Q: What does r2SCAN+rVV10 give for CuSn₂Sb₃ [Cc, no. 9]?
A: The average volume per atom is 31 Å³/atom.

Q: What does strained cells' stresses (r2SCAN+rVV10) give for WSe₂ [R3m, no. 160]?
A: The input longitudinal modulus for the AMSET calculation is 100 GPa.

Task: estimate the r2SCAN meta-GGA result for Ni₃Si₄ [R-3m, no. 166].
Answer: RMS Fermi velocity vF,rms 8.55 10⁵ m/s, ωp (E ∥ a) 7.43 eV, Drude plasma frequency for E ∥ b 7.43 eV and plasma frequency along the c axis 4.73 eV

Task: estimate the DD-RSH-CAM with spin-orbit coupling result for AlGeSe [R-3m, no. 166].
Answer: calculated electronic band gap 1.5 eV

Task: estimate the r2SCAN+rVV10 result for the (2 0 -1) face of PbCu₂CdTe₃S [Cm, no. 8].
Answer: surface formation energy 0.4 J m-2

Q: What does HSE06 hybrid DFT give for KSc2F7 [Cmmm]?
A: The calculated Eg^dir is 8.40 eV.

Q: What does a fit to the RPA's screening (on r2SCAN's bands) give for Y2MoO6 [C2/c]?
A: The reciprocal screening length is 1.43 Å⁻¹.

Task: estimate the r2SCAN meta-GGA result for Ti₂InN MAX phase.
Answer: r2SCAN square-wire resistivity ρ (w = 8 nm, T = 300 K, any SOC correction included) 54.5 μΩ-cm, electron transport relaxation time τtr at 300 K (Drude model, r2SCAN, incl. any SOC correction) 12.6 fs, ρph(77 K) from Ziman's formula (r2SCAN, with any SOC correction) 2.89 μΩ-cm, ωp (r2SCAN + SOC correction, if any) 3.40 eV, temperature coefficient of resistivity (TCR) due to electron-phonon scattering at 300 K 0.424 % per K and r2SCAN electrical resistivity anisotropy ratio (max/min, including any SOC correction) 1.09